First-principles data

Formula & Symmetry & Case & Theory & Remark & Formation energy [eV] \\
\hline
In$_2$Ga$_5$As$_6$Sb & Imm2 & neutral arsenic-site vacancy (site 6 of 6), 28-atom cell, from the pure elements & HSE06 & doubtful: it includes the strain energy of another functional's geometry & 3.15 \\
Hf3Cu4Si2 & P-62m & neutral Cu vacancy (9-fold site), 27-atom cell, from the pure elements & r2SCAN & - & 0.98 \\
Ca-Y-Ag-Al compound CaYAgAl & F$\bar{4}$3m & neutral yttrium-site vacancy, 32-atom cell, from the pure elements & LDA & doubtful: it includes the strain energy of another functional's geometry & 2.62 \\
elpasolite Cs$_2$NaInBr$_6$ & - & neutral oxygen interstitial, 30-atom cell, from the pure elements & r2SCAN+D4 & doubtful: it includes the strain energy of another functional's geometry & 0.47 \\
indium gallium antimonide In$_2$GaSb$_3$ & P2$_1$ & neutral indium-site vacancy (site 2 of 2), 24-atom cell, from the pure elements & r2SCAN & doubtful & 2.66 \\
Cr-Co compound CrCo$_3$ & P6$_3$/mmc & neutral hydrogen interstitial, 24-atom cell, Co-rich & PBEsol & doubtful & 0.07 \\
ordered Sn$_{0.125}$Ge$_{0.875}$ & C2/m & neutral germanium antisite on the tin site, 32-atom cell, Ge-rich & r2SCAN & - & 0.09 \\
Zn$_3$GeSb$_4$ & I$\bar{4}$2m & neutral germanium antisite on the zinc site (site 1 of 2), 32-atom cell, from the pure elements & r2SCAN & - & -0.37 \\
Ca-Au-Sn compound Ca$_2$Au$_3$Sn$_2$ & C2/m & neutral calcium antisite on the tin site (13-fold site), 42-atom cell, from the pure elements & HSE06 & doubtful: it includes the strain energy of another functional's geometry & -0.28 \\
In$_3$Al$_3$B$_2$N$_8$ & Cmm2 & neutral nitrogen-site vacancy (site 4 of 4), 32-atom cell, from the pure elements & PBEsol & - & 1.66 \\
Li$_6$NCl$_3$ & P$\bar{3}$m1 & neutral chlorine antisite on the nitrogen site, 40-atom cell, from the pure elements & WC & - & 2.03 \\
Ga$_3$Al$_3$As$_4$Sb$_2$ & Pmm2 & neutral native gallium interstitial, 24-atom cell, from the pure elements & PET-OMat-S (machine-learned potential) & - & 1.65 \\
Nb-Mo-Rh compound Nb$_6$Mo$_5$Rh & C2/m & neutral rhodium antisite on the molybdenum site (site 2 of 3), 24-atom cell, from the pure elements & HSE06 & doubtful: it includes the strain energy of another functional's geometry & -0.93 \\
Ca2FeSbO6 & P21/c & neutral He interstitial, 40-atom cell, from the pure elements & r2SCAN & not the ground state & 1.72 \\
Cd$_5$Zn$_3$S$_6$Te$_2$ & R3m & neutral tellurium-site vacancy (site 1 of 2), 48-atom cell, from the pure elements & r2SCAN & - & 0.89 \\
Si$_3$GeSn$_2$ & P3m1 & neutral silicon antisite on the tin site (site 4 of 4), 36-atom cell, from the pure elements & LDA & doubtful: it includes the strain energy of another functional's geometry & 0.07 \\